Simulation summary

compound  theory  enthalpy change of the reaction at 298 K [kJ/mol]
protonolysis reaction AlH(CH3)2 + HN(CH3)2 → Al(N(CH3)2)(CH3)2 + H2 in the gas phase  r2SCAN-D4//ωB97X-D3(BJ)  -93.3